Calculated properties

Calculations on a Zn atom (neighbours O at 1.81, 1.84 and 2.04 Å; nearest metal Zn at 2.79 Å; 2.12 Å from the defect) at an O vacancy (charge +2; the missing O was bonded to 1 Ga and 3 Zn; nearest metals Zn at 2.1 Å, Zn at 2.3 Å, Zn at 2.5 Å, Ga at 3.1 Å and Zn at 3.3 Å) in amorphous Ga-Zn oxide (Ga:Zn = 1:2) with r2SCAN (remark: such values missed their lab check; a learned potential made the glass; includes a lasting rearrangement of the glass; the sign means little, as η is near 1) yield a ⁶⁷Zn quadrupole coupling constant (C_Q) of 49.6 MHz and an EFG asymmetry parameter η of 0.84.